| Crystal | Space group | System | Theory | Remark | Result |
|---|---|---|---|---|---|
| HfZrSi₂O₈ | I-4m2, No. 119 | - | r2SCAN+D3(BJ)-ATM | - | highest zone-centre vibration of the computed cell 1025 cm⁻¹ |
| BaZnGa | C2/m, No. 12 | - | PET-OMat-S (machine-learned potential) | - | bulk modulus 28 GPa |
| ScZn₅ | F-43m, No. 216 | constrained to the ScCu₅ lattice | PET-OMat-S (machine-learned potential) | without LO-TO splitting | highest zone-center phonon 383 cm⁻¹ |
| Ti₂FeCoAl₈ | I4/mmm, No. 139 | - | r2SCAN+SOC | - | density of states within about 0.4 eV of the Fermi level 0.372 states/eV per atom; largest spin moment on one atom 1.140 μB; largest orbital moment on one atom, in size 0.017 μB |
| L10 TiAl | - | applied [001]–[110] shear of +3.6% | DFT (PBEsol) | - | lowest optical phonon at the zone centre (negative if imaginary) 262.0 cm⁻¹ |
| WPt₃S₈ | P-3m1, No. 164 | - | r2SCAN+rVV10 | - | density of states within about 0.4 eV of the Fermi level 0.131 states/eV per atom |
| PdAgO₂ | Pmmm, No. 47 | - | r2SCAN meta-GGA | - | lattice constant a 2.999 Å; lattice constant b 3.352 Å; lattice constant c 5.423 Å; density 7.503 g/cm³; mean distance to the nearest neighbour 2.048 Å; mean distance from Ag to its 4 nearest neighbours 2.169 Å |
| InSb | P4/nmm, No. 129 | - | vdW-DF3-opt1 | - | density of states within about 0.2 eV of the Fermi level 0.308 states/eV per atom |